{"formula": "stibnite-type Bi2S3 (100)", "xc": "r²SCAN+rVV10", "VBM depth below vacuum [eV]": 5.79}
{"formula": "La3CuSiS7 (10-10)", "sg": "P63, hexagonal", "xc": "r2SCAN", "VBM depth below vacuum [eV]": 5.57}
{"formula": "Gd2Hg", "sg": "I4/mmm", "xc": "r²SCAN+rVV10", "ρ [g/cm3]": 10.18, "energy above the lowest-energy combination of other phases [meV per atom]": -48, "cohesive energy [eV per atom]": 3.54, "total DOS at the Fermi energy [per eV per atom]": 0.60}
{"formula": "NaAg23S8F8 (01-1)", "sg": "P1, triclinic", "xc": "r2SCAN", "surface energy per unit area [J m-2]": 0.36}
{"formula": "hafnium rhenium oxide Hf15ReO32", "sg": "P1, triclinic", "xc": "r2SCAN", "elastic shear modulus [GPa]": 101, "modulus of elasticity in tension [GPa]": 262}
{"formula": "V5Si2B", "sg": "I4/mcm, tetragonal", "xc": "r2SCAN", "remark": "the magnetic order is undecided", "largest site-resolved magnetic moment [μB]": 0.17, "Js [T]": 0.00, "abs(P(EF)) [%]": 0.00, "energy change from FM to the most stable non-FM ordering [meV per magnetic atom]": -1}
{"formula": "Ba2Ge2Se5", "sg": "Pnma, orthorhombic", "xc": "r2SCAN", "V/N [Å³/atom]": 30.3}
{"formula": "intermetallic SrCaAu2", "sg": "Pmma, orthorhombic", "xc": "r2SCAN", "B0 [GPa]": 47}